DFT results

bare W(110), HfCl4 adsorbed on a full inhibitor layer of (3-aminopropyl)triethoxysilane (bound by APTES → SiC7H18NO2* + C2H5O*; 1.3 per nm²), 1.48 nm² cell, gas at 10 Pa by transition-state theory on rev-vdW-DF2//r2SCAN+rVV10 (remark: not checked against measurements; the adsorbed precursor has a lower state, perhaps behind a barrier; the reference layer relaxed to a lower form; with estimated vibrations) => log10 of the equilibrium fractional coverage by the intact molecule, ignoring reactions (250 °C) -9.1
wurtzite CoO(0001) with 5.7 bridging OH per nm² (a model of cobalt's native oxide), reaction Mo(C6H6)2 → C12H11Mo* + H* (by C-H scission), 1.40 nm² cell by r2SCAN+rVV10 (remark: this method missed its lab check on barriers; a lower path may exist) => activation barrier (from the adsorbed state) 1.86 eV
bare Rh(111), reaction Hf(NMe2)4 → Hf(NMe2)3* + NMe2* (Hf(NMe2)4 = tetrakis(dimethylamido)hafnium) at a full inhibitor layer of butanethiol (bound by BuSH → C4H9S* + ½ H2; 7.0 per nm²), less one molecule per cell,, 0.99 nm² cell, gas at 10 Pa by transition-state theory on optB88-vdW//r2SCAN+rVV10 (remark: not checked against measurements; a surface atom is drawn up, over an unknown barrier; from a constrained structure, not a true saddle; its electronic state is in doubt; r2SCAN+rVV10's magnetism here may be an artefact; the reference layer relaxed to a lower form; with estimated vibrations) => log10 of the rate constant of the reaction from the adsorbed state in s⁻¹ (250 °C) -49.4
bare copper(111), reaction Mn(iPr-amd)2 → C16H33MnN4* + H* (by C-H scission; Mn(iPr-amd)2 = bis(N,N'-diisopropylacetamidinato)manganese), lateral cell area 1.48 nm², under 10 Pa of gas by transition-state theory on rev-vdW-DF2//r2SCAN+rVV10 (remark: this method missed its lab check on sticking probabilities; crowded by its periodic images; with estimated vibrations) => log10 of the reverse rate constant in s⁻¹ (250 °C) 7.3, log10 of the reaction probability per collision (250 °C) -0.7
Si(110) surface with each topmost Si atom capped by one hydrogen atom, reaction Si-H* + MoO2Cl2 → Si-Cl* + MoHO2Cl, lateral cell area 1.25 nm², under 10 Pa of gas by transition-state theory on r2SCAN+rVV10 (remark: this method missed its lab check on sticking probabilities) => Arrhenius activation energy of the reaction from the adsorbed state (250 °C) 1.31 eV, log10 of the rate constant of the reaction from the adsorbed state in s⁻¹ (250 °C) -0.7, log10 of the reverse rate constant in s⁻¹ (250 °C) 4.0, log10 of the reaction probability per collision (250 °C) -14.7
amorphous HfO2 surface with an OH density of 6.7 nm⁻², reaction HfCl4 → HfCl3* + Cl* at a full inhibitor layer of 1,2,4-triazole (bound by triazole + OH* → C2H2N3* + H2O; 4.2 per nm²), less one molecule per cell,, 1.19 nm² supercell by rev-vdW-DF2//r2SCAN+rVV10 (remark: not checked against measurements; one patch of a glass that a learned potential made) => reaction energy (from the separated reactants to the adsorbed products) -1.23 eV
bare molybdenum(110), reaction [C4H9S]* + MoO2Cl2 → Cl* + [C4H9S]MoO2Cl* at a full inhibitor layer of butanethiol (bound by BuSH → C4H9S* + ½ H2; 5.9 per nm²), less one molecule per cell,, lateral cell area 1.54 nm², under 10 Pa of gas by transition-state theory on optB88-vdW//r2SCAN+rVV10 (remark: not checked against measurements; from a constrained structure, not a true saddle; the adsorbed precursor is ionized, so this holds only at about one per cell; the top may be a constrained point on the way into the layer; the top of the way in, as none of the reaction's own was located; with estimated vibrations) => log10 of the net rate per site in s⁻¹, ignoring competing reactions (250 °C) 0.2, log10 of the net rate per site in s⁻¹, ignoring competing reactions (400 °C) 0.0, log10 of the net rate per site in s⁻¹, ignoring competing reactions (550 °C) 0.0
bare TiSi2(001) in the C54 phase, reaction Ru(EtCp)(dmpd) → C14H19Ru* + H* (by C-H scission; Ru(EtCp)(dmpd) = (2,4-dimethylpentadienyl)(ethylcyclopentadienyl)ruthenium), lateral cell area 1.57 nm², under 10 Pa of gas by transition-state theory on r2SCAN+rVV10 (remark: this method missed its lab check on sticking probabilities; a higher saddle may lie on the way; the slab has a lower form; with estimated vibrations) => log10 of the reaction probability per collision (250 °C) 0.0